First-principles data

- a single Ir adatom on Ir(111) with Pd in a quarter of its top layer: r2SCAN+rVV10 (remark: the added element's arrangement is assumed) shortest distance to an Ir atom at the most stable adsorption site 2.42 Å, adatom z coordinate at its ground-state site, with the clean surface's topmost atom at z = 0 1.62 Å, q_Bader at the most stable adsorption site -0.10 e, adatom local spin magnetic moment, magnitude, by Hirshfeld analysis at the energetically most favourable site 0.71 μ_B